Crystal  Case  Theory  Remark  Quadrupole coupling C_Q of ¹⁷O [MHz]  Field-gradient asymmetry η
amorphous InGaZnO4 of low density (5.24 g/cm³)  O atom (bonded to 1 In and 2 Ga at 1.84 to 2.09 Å), defect-free, quenched sample 4  r2SCAN  such values missed their lab check; a learned potential made the glass  5.22  0.30